Computed values

According to r2SCAN+rVV10, the point defect V<sub>Cl</sub>[0] in Cs<sub>2</sub>ZrCl<sub>6</sub> in No. 225 (chlorine-rich environment) has a formation energy of 4.3 eV.

According to r2SCAN meta-GGA, LaBi<sub>7</sub>Zn<sub>16</sub>V<sub>8</sub>O<sub>48</sub> in No. 1 has a shear modulus G of 34 GPa and an E of 90 GPa.

According to r2SCAN+rVV10, Cu<sub>2</sub>InGaTe<sub>2</sub>Se<sub>2</sub> in No. 5 has a density of 5.89 g/cm³, an energy relative to competing phases of 34 meV/atom and a cohesive energy per atom of 3.46 eV per atom.

At the r2SCAN meta-GGA level, MgHf<sub>4</sub>N<sub>5</sub> in No. 87 shows an enthalpy of formation of -1.8 eV per atom.

At the r2SCAN meta-GGA level, Fe<sub>2</sub>Pt in No. 139 shows a magnetic moment of 0.0 μB/atom.

According to r2SCAN meta-GGA, AgZnGaSe3 in Cm has a shear modulus G of 22 GPa and an E of 58 GPa.

At the r2SCAN meta-GGA level, the point defect O<sub>i</sub> in Co<sub>28</sub>Al in No. 217 shows a binding energy (BE) of one additional O atom of 0.61 eV, a volume change on inserting one O atom of 9.1 Å^3 and a net spin moment change of the simulation cell after inserting one oxygen atom of 0.47 Bohr magnetons.

At the r2SCAN meta-GGA level, Sc<sub>2</sub>HfN<sub>2</sub> in No. 166 (ISPIN = 1) shows an enthalpy of formation of -1.7 eV per atom.